Calculated properties

According to ωB97X-D3(BJ), the post-reaction complex for the gas-phase ligand metathesis AlF3 + SiH2I2 → AlF2I + SiH2FI (singlet) has a length of the Al–F bond that is cleaved in the reaction of 1.93 Å, a MBO of the Al–F bond that breaks in the reaction of 0.42, a length of the Si–I bond that is cleaved in the reaction of 4.63 Å, a MBO of the Si–I bond that breaks in the reaction of 0.00, a r(Al–I) for the bond made in the reaction of 2.44 Å and an Al-I Mayer bond order (bond formed by the reaction) of 1.19.

At the r2SCAN+rVV10 level, the SiH2Cl2/GaN(10-10) adsorption system with a bare substrate (coverage 1.01 per nm², intact) (remark: at best metastable, as a reacted form is lower in r2SCAN+rVV10) shows a sum of the net atomic Bader charges over the adsorbate of 0.05 e and a vacuum level shift ΔE_vac due to adsorption of -0.96 eV.

At the PBEsol ΔSCF on r2SCAN+rVV10 geometries level, a surface O atom (bonded to Si, and to Hf of the adsorbate; 0.3 Å below the adsorbate-free surface's top heavy atom; one of 2 alike) beside reacted Hf(OMe)4 (split into C3H9HfO3 (on O and Si) and CH3O (on Si)) on SiO2 (amorphous, dried, strained and exposed Si, free OH: 1.4/nm²) (coverage 0.69 per nm²) (remark: its lab check passed, but had no case like this; one small patch, and a learned potential made the glass; the surface is metastable, as it has a lower form; other products may be lower) shows an O 1s BE (vs. E_vac of the adsorbate-free surface, one-point calibration to experiment) of 536.33 eV and an O 1s chemical shift referenced to the substrate's own O 1s line of -1.84 eV.

According to r2SCAN+rVV10, an unsupported (110) slab of rutile GeO2 (space group P42/mnm) containing 4 cation layers (2×1 cell, with 4 H2O taken up on each face per 36 Å² cell) (remark: not checked against measurements) has an average cation Bader charge in cation layer 1 from the surface (averaged over both surfaces) of 2.58 e and an average cation Bader charge in cation layer 2 from the surface (averaged over both surfaces) of 2.59 e.

At the PBE0-D3(BJ) level, the gas-phase reaction Al(C2H5)2(dmap) → AlH(C2H5)(dmap) + C2H4 (dmap: 1-dimethylamino-2-propoxide) (remark: the same calculation in ωB97M-V missed its lab check) shows a molar enthalpy of reaction at 298 K of 131.9 kJ/mol and a ΔrS at 298 K, 1 bar of 156 J/(mol K).

At the ωB97M-V//ωB97X-D3(BJ) level, the gas-phase oxidative addition of NH3 to Ir(Me-amd)(CO) to give IrH(Me-amd)(NH2)(CO) (Me-amd: N,N'-dimethylacetamidinate) (remark: this method missed its lab check on activation energies) shows an enthalpic barrier at 298 K from infinitely separated reactants along the singlet reaction path of -48.4 kJ/mol.

At the r2SCAN level, antipolar o-ZrO2 (Pbca) with 3.12% Mg cation substitution compensated by 1.56% vacancies on the O sublattice (clamped to the polar phase's (111) plane at -3% biaxial strain, in its own lowest orientation, one quasi-random Zr31MgO63 cell) (remark: not checked against measurements) shows a ΔE vs. polar Pca21 film of -17.8 meV per formula unit.

According to r2SCAN on HSE06 geometries, C at the N position (C_N) in boron nitride (BN) [F-43m, #216] (charge 0, spin 1/2, about C3v symmetry, nucleus: B with 3 N at 1.53 to 1.54 Å and 1 C at 1.74 Å, 1.74 Å from the atom with the most spin) (remark: in a test radical the isotropic part was over 25% off the all-electron value) has an isotropic ¹¹B hyperfine coupling constant of 33.8 MHz and a ¹¹B anisotropic hyperfine constant b (A∥ = a + 2b) of 16.0 MHz.

At the HSE06 on r2SCAN+rVV10 geometries level, ZrO2 in the polar orthorhombic Pca2_1 structure with Gd replacing 6.25% and Sc replacing 6.25% of the cations, charge-balanced by vacancies on 3.12% of the O sites (stress-free, one quasi-random Zr28Gd2Sc2O62 cell, uniform polarization reversal with oxygen crossing the cation planes, through Pbcm) (remark: a more distorted form of the stress-free polar phase is lower; 4f levels left out) shows a calculated band gap (at the transition state) of 4.75 eV.

At the r2SCAN level, H at an interstitial site in amorphous Ga-Zn oxide (Ga:Zn = 2:1 at. ratio) (charge -1, with H bonded to Zn at 1.75 Å, Zn at 1.77 Å, Ga at 2.03 Å, and 2.41 Å from the nearest O) (remark: a learned potential made the glass; this method's wavenumbers just missed their lab check) shows a top harmonic frequency among the H vibrations of 1397 1/cm and a net atomic charge of H from Bader analysis of -0.51 e.

According to ωB97M-V//ωB97X-D3(BJ), the gas-phase dissociative electron attachment e⁻ + CuCp(PF3) → CuCp + PF3⁻ (remark: not checked against measurements) has a thermochemical onset at 0 K of 2.09 eV.

According to r2SCAN, a Si dangling bond (backed by three Si, a centre of the Pb family) near the interface of nitrided SiO2 on Si(110) (0.8 Å into the Si from interface 1) (remark: one site in one model; one charge is only metastable; the same calculation in HSE06 failed its lab check) has a trap energy E_T − E_V for the +1/0 transition, referenced to the Si valence band of -0.11 eV.

At the r2SCAN+rVV10 level, the reaction Mo(C6H6)2 → Mo(C6H6)* + C6H6 at a full inhibitor layer of bis(dimethylamino)dimethylsilane (bound by SiMe2(NMe2)2 + H* → SiC4H12N* + C2H7N; 1.8 per nm²), less one molecule per cell, on a-Al2O3 with a surface OH coverage of 7.2 per nm² (1.11 nm² cell) (remark: not checked against measurements; a structure isn't fully relaxed; from a constrained structure, not a true saddle; one patch of a glass that a learned potential made; the slab has a lower form; the true top may be higher) shows an energy of the transition state with respect to the separated reactants of -0.01 eV and an increase in TS energy caused by the inhibitor, relative to the uninhibited surface, each at its best site of -0.93 eV.

According to ωB97M-V without VV10//ωB97X-D3(BJ), gaseous SiF(OH) (name: fluoro(hydroxo)silicon) (remark: not checked against measurements) has an isotropic static electronic polarizability of 5.03 Å³.

At the ωB97M(2)//PBE0-D3(BJ) level, the gas-phase reaction Si(nBu)(OMe)3 → SiH(OMe)3 + C4H8 (C4H8: 1-butene) (remark: not checked against measurements) shows a H_TS − H_reactants at 298 K, single step of 324.1 kJ/mol.

According to PBE0-D3(BJ)//ωB97X-D3(BJ), the gas-phase dissociative ionization e⁻ + BH(OtBu) → B(OtBu) + H⁺ + 2 e⁻ (remark: not checked against measurements) has a thermochemical onset at 0 K of 16.09 eV.

According to rev-vdW-DF2, an ordered monolayer of the alkyne C20H38 (Si-H* + R-C≡CH → Si-CH=CHR*, R = octadecyl) on H–Si(111) (one H on each surface Si) (3.91 molecules per nm², 2 per cell) (remark: this kind of calculation missed its lab check; such tilts were far too large) has an average chain tilt angle with respect to the surface normal of 47.5 degrees.

At the DD-PBE0 on HSE06 geometries level, S on O's site in bixbyite In2O3 [Ia-3] (charge +1, spin 1/2, about C1 symmetry, nucleus: In with 6 O at 2.12 to 2.25 Å, 3.57 Å from the atom with the most spin) (remark: this charge is never the stable one) shows a quadrupolar coupling constant C_Q of ¹¹⁵In of 138 MHz and a spin density integrated over the atom's Voronoi cell of -0.004 electrons.

According to RPBE on r2SCAN geometries, vacancy-mediated Mo diffusion in tantalum nitride (TaN) [P-6m2, #187] (on Ta's site, paired with a vacancy of Ta) (remark: the same calculation in r2SCAN missed its lab check) has a diffusion activation energy at constant vacancy concentration of 3.19 eV.

At the r2SCAN+rVV10 level, MeSH adsorbed on amorphous HfO2 with 6.7 OH per nm² (coverage 0.84 per nm², intact) (remark: one small patch, and a learned potential made the glass) shows a minimum S-Hf distance between adsorbate S and surface Hf of 2.96 Å, a largest change in sulfur-hydrogen bond length on adsorption of 0.008 Å, a largest change in carbon-hydrogen bond length on adsorption of 0.002 Å and a largest change in sulfur-carbon bond length on adsorption of 0.001 Å.

At the ωB97X-D3(BJ) level, gaseous AlMe2(NSi2H6)⁺ (doublet, cation of: (disilylamido)dimethylaluminium) shows a centre-to-ligand Al–C distance of 1.925 Å, an interatomic distance d(Al-N) of 1.915 Å, a C-Al-C bond angle of 141 degrees and a θ(C–Al–N) of 109 degrees.

At the ωB97M-V//ωB97X-D3(BJ) level, the gas-phase ion-pair formation e⁻ + iPrOH → iPr⁺ + OH⁻ + e⁻ (parent molecule: isopropanol) (remark: not checked against measurements) shows a thermochemical onset at 0 K of 9.54 eV.

According to r2SCAN, F_O in amorphous In-Ga-Zn-O (In:Ga:Zn = 1:3:6) (at an O site originally bonded to Ga at 1.83 Å, Zn at 2.04 Å, In at 2.13 Å, Fermi level at the conduction band minimum, against ½F2 and ½O2) (remark: a learned potential made the glass; not checked against measurements; one site in one model; in a larger cell the conduction band may take its electrons) has an energy of formation for charge state -1 of 0.51 eV.

At the ωB97M-V//ωB97X-D3(BJ) level, the gas-phase dissociation Si(vinyl)F⁻ → Si(vinyl) + F⁻ (remark: not checked against measurements) shows a ΔE_diss(0 K) of 3.63 eV.